La3ScAl2O9 (P-3m1) by r2SCAN -> first-neighbor distance r(Al–O) 1.86 Å, first-neighbor distance r(Sc–O) 2.03 Å, first-neighbor distance r(La–O) 2.70 Å
C₉H₁₂N₂O₅ (P2₁) by r2SCAN+rVV10 -> first-neighbor distance r(H–O) 0.98 Å, first-neighbor distance r(H–N) 1.03 Å, first-neighbor distance r(C–H) 1.08 Å, first-neighbor distance r(O–N) 1.23 Å, first-neighbor distance r(C–O) 1.25 Å, closest C–C contact distance 1.38 Å
CsGa₃ (I4̄m2) by r2SCAN -> closest Ga–Ga contact distance 2.46 Å, first-neighbor distance r(Cs–Ga) 3.69 Å, closest Cs–Cs contact distance 3.74 Å
K₂BaUSe₄ (P2/m) by r2SCAN+rVV10 -> first-neighbor distance r(U–Se) 2.80 Å, first-neighbor distance r(Ba–Se) 3.20 Å, first-neighbor distance r(K–Se) 3.23 Å
NH₄PO₃ (P2₁2₁2₁) by r2SCAN+rVV10 -> first-neighbor distance r(N–H) 1.03 Å, first-neighbor distance r(P–O) 1.49 Å
Na2SrCoO4 (I-4) by r2SCAN+U -> first-neighbor distance r(Co–O) 1.78 Å, first-neighbor distance r(Na–O) 2.28 Å, first-neighbor distance r(Sr–O) 2.54 Å
brownmillerite Sr₂Mn₂O₅ (Ima2) by r2SCAN+U -> first-neighbor distance r(Mn–O) 1.87 Å, first-neighbor distance r(Sr–O) 2.46 Å
C₂₀H₂₈Ag₂N₄O₁₀S₂ (P1̄) by r2SCAN+rVV10 -> first-neighbor distance r(Ag–N) 2.27 Å
TlZn₃GaO₆ (R3m) by r2SCAN -> first-neighbor distance r(Ga–O) 1.92 Å, first-neighbor distance r(Zn–O) 1.94 Å, first-neighbor distance r(Tl–O) 2.26 Å
Li₄BeCl₆ (Cc) by r2SCAN -> first-neighbor distance r(Be–Cl) 2.01 Å, first-neighbor distance r(Li–Cl) 2.38 Å
Sc2SbSe (R-3m) by r2SCAN -> first-neighbor distance r(Sc–Se) 2.79 Å, first-neighbor distance r(Sc–Sb) 2.89 Å
PbIn₂UCl₈ (P2/m) by r2SCAN+rVV10 -> first-neighbor distance r(U–Cl) 2.57 Å, first-neighbor distance r(Pb–Cl) 2.85 Å, first-neighbor distance r(In–Cl) 2.92 Å
Sc2Pd4Au3 (C2/m) by r2SCAN -> first-neighbor distance r(Sc–Pd) 2.78 Å, first-neighbor distance r(Pd–Au) 2.80 Å, closest Au–Au contact distance 2.81 Å
Rb2ZnTiS4 (Fddd) by r2SCAN+rVV10 -> first-neighbor distance r(Ti–S) 2.26 Å, first-neighbor distance r(Zn–S) 2.34 Å, first-neighbor distance r(Rb–S) 3.46 Å
Ni5Zn2Ga (I4/mmm) by r2SCAN -> first-neighbor distance r(Ni–Ga) 2.46 Å, closest Ni–Ni contact distance 2.46 Å, first-neighbor distance r(Ni–Zn) 2.47 Å
SrWO4 (Cmc21) by r2SCAN -> first-neighbor distance r(W–O) 1.78 Å, first-neighbor distance r(Sr–O) 2.51 Å